Within DFT (r2SCAN), a (100)-oriented surface of cubic EuSn$_{3}$ (No. 221) (top layer half a layer of EuSn, then 2 Sn) is found to have a moment within spheres of topmost atoms (Eu) of 6.94 μB.